DFT (r2SCAN) predicts that CsGaO₂ in Fd3̄m has a V/N of 19 Å³ per atom.